According to r²SCAN+rVV10 with HSE06 band edges, the CuAlSe₂(103)/CdP₂(100) heterointerface has a VBO (CuAlSe₂ − CdP₂) of -0.41 eV and a CBO (CuAlSe₂ − CdP₂) of -0.22 eV.
At the r²SCAN+rVV10 with HSE06 band edges level, I4/mmm Ba3In2O6(001) on P63/mmc GaS(0001) shows a VBO (Ba₃In₂O₆ − GaS) of 0.76 eV and a CBO (Ba₃In₂O₆ − GaS) of 0.60 eV.
When the interface of Si with ZnS is measured, the valence band offset is 0.7 eV (in size, (111) face). According to r²SCAN+rVV10 with HSE06 band edges, the Si(110)/cubic ZnS(110) heterointerface has a VBO (Si − ZnS) of 1.69 eV.
At the r²SCAN+rVV10 with HSE06 band edges level, the La₄O₄Se₃(110)/AgInTe₂(110) heterointerface shows a VBO (La₄O₄Se₃ − AgInTe₂) of -1.01 eV and a CBO (La₄O₄Se₃ − AgInTe₂) of 0.42 eV.
At the r²SCAN+rVV10 with HSE06 band edges level, the Bi₂O₂Se(103)/GeSb₂Te₄(0001) heterointerface shows a VBO (Bi₂O₂Se − GeSb₂Te₄) of -0.77 eV.
According to r²SCAN+rVV10 with HSE06 band edges, the RhF₃(0001)/hexagonal BN(0001) heterointerface has a VBO (RhF₃ − BN) of 1.28 eV and a CBO (RhF₃ − BN) of -1.04 eV.
At the r²SCAN+rVV10 with HSE06 band edges level, the AgTaF₆(102)/BAs(110) heterointerface shows a VBO (AgTaF₆ − BAs) of -2.38 eV and a CBO (AgTaF₆ − BAs) of 1.06 eV.
According to r²SCAN+rVV10, I-42d CdSnP2(101) on I-42d CdGeAs2(101), fit 2 (remark: not checked against measurements) has a VBO (CdSnP₂ − CdGeAs₂) of -0.38 eV and a CBO (CdSnP₂ − CdGeAs₂) of 0.33 eV.
According to r²SCAN+rVV10 with HSE06 band edges, the InAs(100)/cubic CdSe(100) heterointerface, lattice match 3 has a VBO (InAs − CdSe) of 0.54 eV.
According to r²SCAN+rVV10 with HSE06 band edges, the monoclinic HfO₂(111̄)/HgCdO₂(100) heterointerface has a VBO (HfO₂ − HgCdO₂) of -0.38 eV and a CBO (HfO₂ − HgCdO₂) of 3.43 eV.
According to r²SCAN+rVV10 with HSE06 band edges, the Ag₂O₃(010)/MgTe₂O₅(001) heterointerface has a VBO (Ag₂O₃ − MgTe₂O₅) of -1.20 eV and a CBO (Ag₂O₃ − MgTe₂O₅) of -2.77 eV.
According to HSE06, the MgGeP₂(110)/CdSiAs₂(110) heterointerface, lattice match 2 (remark: this method missed its lab check) has a VBO (MgGeP₂ − CdSiAs₂) of -0.47 eV and a CBO (MgGeP₂ − CdSiAs₂) of 0.15 eV.
At the r²SCAN+rVV10 with HSE06 band edges level, C2/c Y2GeO5(20-1) on F-43m AlAs(110) shows a VBO (Y₂GeO₅ − AlAs) of -2.80 eV and a CBO (Y₂GeO₅ − AlAs) of 1.08 eV.
According to r²SCAN+rVV10 with HSE06 band edges, the cubic C(100)/AgYTe₂(001) heterointerface has a VBO (C − AgYTe₂) of -0.56 eV and a CBO (C − AgYTe₂) of 3.30 eV.
At the r²SCAN+rVV10 with dielectric-dependent hybrid r²SCAN band edges level, the SiGe(110)/CuInSe₂(110) heterointerface (remark: not checked against measurements) shows a VBO (SiGe − CuInSe₂) of 0.40 eV and a CBO (SiGe − CuInSe₂) of 0.64 eV.
According to r²SCAN+rVV10 with HSE06 band edges, the AlInP₂(100) [zincblende (110)]/ScAlN₂(110) [wurtzite (10-10)] heterointerface has a VBO (AlInP₂ − ScAlN₂) of 1.48 eV and a CBO (AlInP₂ − ScAlN₂) of -0.54 eV.
According to r²SCAN+rVV10 with HSE06 band edges, the CaF₂(111)/Na₄OI₂(001) heterointerface has a VBO (CaF₂ − Na₄OI₂) of -4.86 eV and a CBO (CaF₂ − Na₄OI₂) of 0.91 eV.
According to r²SCAN+rVV10 with HSE06 band edges, R-3m SnSb2Te4(0001) on Fm-3m Li2Se(111) has a VBO (SnSb₂Te₄ − Li₂Se) of 0.63 eV and a CBO (SnSb₂Te₄ − Li₂Se) of -2.83 eV.
According to r²SCAN+rVV10 with HSE06 band edges, the ZrSiO₄(110)/BaAgP(101̄0) heterointerface has a VBO (ZrSiO₄ − BaAgP) of -5.15 eV and a CBO (ZrSiO₄ − BaAgP) of 0.61 eV.
According to r²SCAN+rVV10 with HSE06 band edges, the LaTaO₄(001)/GaSb(110) heterointerface has a VBO (LaTaO₄ − GaSb) of -3.39 eV and a CBO (LaTaO₄ − GaSb) of 0.99 eV.
According to r²SCAN+rVV10 with HSE06 band edges, the InF₃(101̄4)/HfSe₃(101̄) heterointerface has a VBO (InF₃ − HfSe₃) of -5.49 eV and a CBO (InF₃ − HfSe₃) of 0.12 eV.
At the r²SCAN+rVV10 with HSE06 band edges level, the Rb₂S(111)/Li₂O(111) heterointerface shows a VBO (Rb₂S − Li₂O) of 0.60 eV and a CBO (Rb₂S − Li₂O) of -3.11 eV.
According to r²SCAN+rVV10 with HSE06 band edges, the HgF₂(110)/Bi₂O₂Se(103) heterointerface has a VBO (HgF₂ − Bi₂O₂Se) of -2.10 eV.
At the r²SCAN+rVV10 with dielectric-dependent hybrid r²SCAN band edges level, the AgGaSe₂(101)/CuInSe₂(101) heterointerface (remark: not checked against measurements) shows a VBO (AgGaSe₂ − CuInSe₂) of -0.46 eV and a CBO (AgGaSe₂ − CuInSe₂) of 0.37 eV.